When a bilayer of GaSe-type Ga2SSe (Se-Ga-Ga-S from the bottom) on PtSe2 in AbC BccB stacking (atomic planes listed from the bottom, A/B/C for anions, layers strained to share one in-plane unit cell) is calculated with rev-vdW-DF2 (remark: not checked against measurements; sensitive to the choice of valence shells), the energy relative to AbC AbbA stacking is 2.86 meV per unit cell and the interlayer gap Δz between the interfacial atomic planes is 3.152 angstrom.